DFT results

We ran r2SCAN on a complex of hydrogen with silicon-site phosphorus close to where Si$_{3}$N$_{4}$ meets (001)-oriented Si (9.3 Å on the silicon side of interface no. 1) (remark: one site in one model; the passivant doesn't stay bonded at the defect; its depth differs with its charge; not checked against measurements) and found that its passivation reaction energy (negative if exothermic) exchanging atoms with H2 molecules (Fermi level at mid-gap of Si) is 1.15 eV.

We ran HSE06 on a substitutional Ag impurity at the Al site (Ag$_\text{Al}$) in sapphire (Al$_{2}$O$_{3}$) (charge -1, spin 1/2, about C1 symmetry, nucleus: O with 3 Al at 1.81 to 1.95 Å and 1 Ag at 2.02 Å, 2.02 Å from the atom with the most spin) and found that its isotropic ¹⁷O hyperfine coupling a is -55.5 MHz, its axial ¹⁷O hyperfine coupling b (A∥ = a + 2b) is -26.4 MHz, its net spin on the atom (in its Voronoi cell) is 0.148 electrons, its net s spin on the atom (in its PAW sphere) is 0.007 electrons and its net p spin on the atom (in its PAW sphere) is 0.129 electrons.

We ran rev-vdW-DF2 on the reaction Rh(acac)(cod)* → Rh(CH3C(O)CHC(CH2)O)(cod)* + H* on Rh(111) precovered with 7.6 O per nm² (1.57 nm² cell, acac: acetylacetonate, cod: 1,5-cyclooctadiene) (remark: the layer has a lower arrangement that the search missed; the layer rearranges into a higher form than its reference, and a lower one may exist; the search may have missed a lower arrangement of the layer) and found that its C-H distance in the transition state (breaking bond) is 1.53 Å, its magnitude of the transition state's imaginary frequency (rigid slab) is 874 cm-1, its net Bader charge on the adsorbate in the transition state is 0.02 e and its zero-point correction to the forward barrier is -0.14 eV.

When the reaction Hf(NH2)I3* → Hf(HI)(NH)I2* on Hf/N-terminated HfN(100) is calculated with rev-vdW-DF2, the N-H distance in the transition state (breaking bond) is 2.46 Å, the I-H distance in the transition state (forming bond) is 1.65 Å, the magnitude of the transition state's imaginary frequency (rigid slab) is 350 cm-1, the net Bader charge on the adsorbate in the transition state is -0.74 e and the zero-point correction to the forward barrier is -0.20 eV.

When a C atom (in C12H29N3Ta; bonded to 2 H, N and C; 2.4 Å above the adsorbate-free surface's top heavy atom; one of 3 alike) of the adsorbed product of the step O-H* + Ta(NtBu)(NEt2)3 → O-Ta(NtBu)(NEt2)2* + HNEt2 on hydroxylated hexagonal La$_{2}$O$_{3}$(0001) with a surface OH concentration of 10.0 × 10¹⁴ cm⁻² (surface coverage 0.83 nm⁻²) is calculated with r2SCAN+rVV10 (remark: one of several forms of this termination; the surface is metastable, as it has a lower form; the product may have lower forms), the shortest bond length C-H is 1.09 Å, the longest bond length C-H is 1.10 Å, the bond length C-N is 1.46 Å and the bond length C-C is 1.53 Å.

When the complex formed by a substitutional Mg impurity at the Hf site and a substitutional C impurity at the O site (Mg$_\text{Hf}$–C$_\text{O}$) in o-HfO$_{2}$ (#29) (charge +4, at a 4-fold site of O, C1 symmetry, local vibrational mode: the 3rd highest of 4, mostly of atoms other than the defect's C and Mg) is calculated with PBEsol at r2SCAN's lattice (remark: its lab check passed, but had no case like this), the harmonic wavenumber is 1057 cm-1.

We ran DD-PBE0 on HSE06 geometries on the complex formed by Be in an interstitial position and a substitutional Fe impurity at the Ga site (Be$_\text{i}$–Fe$_\text{Ga}$) in wurtzite GaN (charge +1, spin 2, about Cs symmetry, nucleus: Ga with 4 N at 1.94 to 1.95 Å, 2.9 Å from the atom with the most spin) (remark: the isotropic part lacks core polarization) and found that its isotropic ⁶⁹Ga hyperfine coupling a is 7.80 MHz and its axial ⁶⁹Ga hyperfine coupling b (A∥ = a + 2b) is 0.89 MHz.

We ran rev-vdW-DF2 on an ordered monolayer of the phosphonic acid C6H2F5O3P (R-PO(OH)2 → RPO3H* + ½ H2, R = pentafluorophenyl) on bare Al(111) (4.15 molecules per nm², 2 per cell) (remark: this kind of calculation missed its lab check; such changes were mostly too negative; a thicker slab binds a little more weakly) and found that its change in work function on coating is -0.24 eV.

We ran rev-vdW-DF2 on the reaction Al(iPr-amd)(C2H5)* → Al(C2H5)* + iPr-amd* on Al/Cu-terminated θ-CuAl2(101) (iPr-amd: N,N'-diisopropylacetamidinate) (remark: this method puts whole depositions too far uphill) and found that its reaction energy (each species adsorbed separately) is 0.37 eV.

When the complex formed by the O vacancy and a substitutional Ta impurity at the Hf site (V$_\text{O}$–Ta$_\text{Hf}$) in HfZrO$_{4}$ (#7) (polar orthorhombic phase, Hf and Zr in alternate (001) planes, charge -3, on the O site with 2 Zr at 2.04 to 2.16 Å and 1 Hf at 2.13 Å, atom: O with 1 Ta at 2.07 Å, 1 Zr at 2.08 Å and 1 Hf at 2.11 Å, 2.1 Å from the defect) is calculated with r2SCAN, the Bader charge of O (ground state) is -1.31 e and the change in the Bader charge of O (from the perfect crystal) is 0.01 e.

When a substitutional Zn impurity at the Al site (Zn$_\text{Al}$) in wurtzite AlN (#186) (charge +1, spin 1, about Cs symmetry, nucleus: Zn with 4 N at 1.92 to 2.15 Å, part of the defect, 2.12 Å from the atom with the most spin) is calculated with PBEsol on HSE06 geometries (remark: the isotropic part lacks core polarization), the isotropic ⁶⁷Zn hyperfine coupling a is -21.5 MHz and the axial ⁶⁷Zn hyperfine coupling b (A∥ = a + 2b) is -1.32 MHz.

When the cleavage of the Si–Cl bond in SiH$_{3}$-Cl by aqueous HF (with 3 extra explicit water molecules and 1 M etchant, via an associative route) is calculated with PBE0-D3(BJ)/SMD//B3LYP-D4 (remark: this method missed its lab check; no saddle was found, so a constrained structure stands in for it), the Gibbs energy of the second transition state relative to the separated reactants (Si-Cl breaks, 25 °C) is 15.3 kJ/mol.